Q: What does CCSD(T)//ωB97X-D3(BJ) give for the gas-phase ion-pair formation e⁻ + Zr(iPr)Cl3 → ZrCl3⁻ + iPr⁺ + e⁻ (remark: not checked against measurements; a ground state's spin is unsure)?
A: The thermochemical onset at 0 K is 8.71 eV.

Task: estimate the HSE06 on r²SCAN geometries result for Ga_Si at the C core of the vacancy-type Frank partial in carborundum [P63mc, #186] (4H polytype, b = 1/4[0001], line direction ⟨11-20⟩, fault plane (0001), lowest-energy core found, one defect every 12.3 Å along the line) (remark: the same calculation in r2SCAN missed its lab check in Si; the clean core has a lower form, which was corrected for).
Answer: dislocation binding energy of the defect with charge -1, positive if attractive 0.87 eV and dislocation binding energy of the defect with charge 0, positive if attractive 2.14 eV

Q: What does HSE06 on r²SCAN+rVV10 geometries give for a substrate-free Hf0.5Zr0.5O2 film with a thickness of 6 cation layers, cut parallel to the (100) plane of the polar Pca21 crystal (alternating hafnium and zirconium planes, polar c axis, lattice relaxed in the film plane, areas taken as cut, both faces bare and named by the polarization as cut) (remark: not checked against measurements; the film left that phase as it relaxed, and what it became depends on the search)?
A: The surface excess energy per unit area relative to the parent crystal, averaged over both sides is 0.861 J m⁻² and the relative energy with the bulk monoclinic (P21/c) phase set to zero is 294.9 meV per cation.

Q: What does r²SCAN+rVV10 on rescaled rev-vdW-DF2 geometries give for inward migration of P at the Al3Ti(110) surface with Al termination (P coverage 1.4 × 10¹⁴ cm⁻², on-surface → subsurface (to 2.15 Å depth), lowest-energy site for each) (remark: not checked against measurements; the saddle leads to a state with a displaced host atom)?
A: The energy barrier for the entire pathway, neglecting zero-point vibrational energy is 2.02 eV.

Q: What does harmonic transition-state theory on RPBE//rev-vdW-DF2 give for the reaction MoH2Cp2* → MoHCp2* + H* on Mo(321) precovered with 10.8 NH per nm² (1.67 nm² cell) (remark: a pose with a barely broken bond is lower; an adsorbed state may be short-lived; no saddle, as the path falls straight to the products; may be too fast, as any rise to the separated fragments isn't counted; the reactant is unbound in this method, so this means little)?
A: The decadic logarithm of the forward rate coefficient in s⁻¹ at 200 °C is -13.5, the decadic logarithm of the forward rate coefficient in s⁻¹ at 300 °C is -9.2 and the decadic logarithm of the forward rate coefficient in s⁻¹ at 400 °C is -6.2.

Q: What does HSE06 give for a Cr substitutional (Cr_C) in cubic diamond (carbon) (q = -1, 1 unpaired spin) (remark: rough, as its electronic state depends on the k-points)?
A: The shortest Cr–C distance around Cr (×4) is 1.76 Å and the Cr–C stretching force constant for the 4 nearest C neighbors is 29.6 eV/Å².

Q: What does DD-r²SCAN give for Ca on Ga's site next to Fe on Ga's site in beta-Ga2O3 [C2/m] (in its lowest form at each charge) (remark: not checked against measurements)?
A: The charge-state +1 relaxation volume, Fermi level pinned to the valence band edge is 8.6 Å³ and the ΔV_rel (q = +1, EF = EC) is 15.8 Å³.

Task: estimate the r2SCAN result for an ordered alloy with Se on 1 of 16 Si sites in Si [Fd-3m] (neutral Si15Se cell of symmetry R3m, in tension along [111], other stresses relaxed) (remark: the cell distorts with no load, and only one orientation of that was followed; a metastable form, as the cell has a lower one with no load).
Answer: elastic strain energy per atom under a tensile strain of 15% 180.6 meV per atom, elastic strain energy per atom under a tensile strain of 16.3% 206.3 meV per atom, elastic strain energy per atom under a tensile strain of 17.5% 230.9 meV per atom, elastic strain energy per atom under a tensile strain of 18.1% 243.1 meV per atom, elastic strain energy per atom under a tensile strain of 18.8% 255.3 meV per atom and elastic strain energy per atom under a tensile strain of 20% 278.1 meV per atom

Task: estimate the HSE06 on r²SCAN geometries result for Ni_Ga at the As core of the vacancy-type Frank partial in gallium monoarsenide [F-43m, #216] (b = 1/3⟨111⟩, line direction ⟨110⟩, stacking fault on (111), lowest-energy core structure found, one defect per 16.0 Å of dislocation line) (remark: not checked against measurements).
Answer: stable q (core site, EF − EV = Eg/2) -1 e, most stable charge state in the bulk with the Fermi level at mid-gap -1 e, charge transition level ε(0/-1) in the bulk, relative to the VBM 0.11 eV and charge transition level ε(-1/-2) in the bulk, relative to the VBM 1.26 eV

Task: estimate the ωB97M-V//ωB97X-D3(BJ) result for the gas-phase dissociation PH(NEt2)2⁺ → PH(NEt2)⁺ + NEt2 (remark: not checked against measurements).
Answer: D(0 K) 2.17 eV

Q: What does rev-vdW-DF2 give for the reaction NiCp2(g) + CH3CH(CH3)OH(g) → Ni(s) + 2 CpH(g) + CH3C(CH3)O(g) (remark: this method missed its lab check, putting depositions too far uphill)?
A: The ZPE-uncorrected reaction energy (electronic energies only) is -0.18 eV, the reaction Gibbs energy at 200 °C with all gaseous species at partial pressures of 1 bar is -1.10 eV, the reaction Gibbs energy at 300 °C with all gaseous species at partial pressures of 1 bar is -1.27 eV and the reaction Gibbs energy at 400 °C with all gaseous species at partial pressures of 1 bar is -1.44 eV.

Task: estimate the LAK on r²SCAN geometries result for an O atom (bonded to 1 Ga and 2 Zn; 3.45 Å from the defect) at interstitial H (charge -1; as H on metal; nearest metals Zn at 1.6 Å, Zn at 1.8 Å, Ga at 2.9 Å, Zn at 3.2 Å and Zn at 3.3 Å) in amorphous Ga-Zn mixed oxide with a molar Ga-to-Zn ratio of 1:1 (remark: such values missed their lab check; a learned potential made the glass; usually not the lowest form at this charge).
Answer: ¹⁷O quadrupole coupling C_Q (eQV_zz/h) 3.83 MHz

Q: What does HSE06 ΔSCF give for an O atom (bonded to 1 C at 1.46 Å and 1 Si at 1.66 Å with an angle of 108°; 6.2 Å from the defect's centre; 1.0 Å into the amorphous SiO2 from the interface) at interstitial H (charge +1; 1.3 Å into the amorphous SiO2 from the interface) in a stack of heterostructure of SiO2 on 4H-SiC with (1-100) substrate orientation (remark: atoms' shifts narrowly missed their lab check; one small model of the interface)?
A: The O 1s core-level shift relative to the same atom in the defect-free structure is 0.31 eV.

Q: What does HSE06 give for interstitial H in the HfO2/Ge(001) interface region (0.2 Å into the Ge from interface 1, the upper (001) face of Ge against HfO2, bonded to 1 O at charge +1, bonded to 1 O at charge -1) (remark: one site in one model; includes a wider rearrangement of the stack; its rebonding leaves an atom further out short of a bond; the H stays a proton, with its electrons on the stack's own atoms; this method missed its lab check)?
A: The defect effective U parameter centered on charge state 0 is -4.05 eV.

Task: estimate the PBEsol on HSE06 geometries result for C on O's site next to Ta on Hf's site in monoclinic HfO2 [P21/c] (charge 0, spin 1/2, on the O site with 4 Hf at a mean 2.20 Å, about C1 symmetry, nucleus: Hf with 6 O at 2.03 to 2.25 Å and 1 C at 2.34 Å, 2.34 Å from the atom with the most spin) (remark: hardly checked against measurements for such a metal; this charge is never the stable one; the isotropic part lacks core polarization).
Answer: Hf-177 isotropic HFCC 68.4 MHz and ¹⁷⁷Hf anisotropic hyperfine parameter b (A∥ = a + 2b) 12.6 MHz

Q: What does HISS give for interstitial H near the interface of pseudomorphic Ge on Si(001) (depth 6.8 Å in Si (interface 1), bonded to 2 Si in charge state +1 and to 1 Si in charge state -1) (remark: one site in one model; the same calculation in HSE06 missed its lab check)?
A: The energy of the +1/-1 charge transition level above the valence-band maximum of germanium is 0.03 eV.